DFT results

[HSE06 on r²SCAN+rVV10 geometries] HfS2, P-3m1 phase, with 11.1% of Hf replaced by Nb (1.7 × 10^21 cm^-3), ordered uncharged dopants in a bulk layered crystal, r2SCAN+rVV10-optimized lattice of the undoped material, spin-orbit effects ignored (remark: not checked against measurements; its carriers are neither clearly free nor bound): mean energy of the lowest Nb d minority-channel level in the conduction band above the VB edge = 2.43 eV, bottom of the lowest-lying minority-spin niobium d band in the conduction band above the valence-band edge = 2.35 eV, upper edge of the lowest minority-spin Nb d band in the conduction band, above the VBM = 2.51 eV, filling fraction of the lowest-lying minority-spin Nb d state in the conduction band = 0.0 %, fraction on Nb of the lowest Nb d level in the minority-spin conduction band = 48 %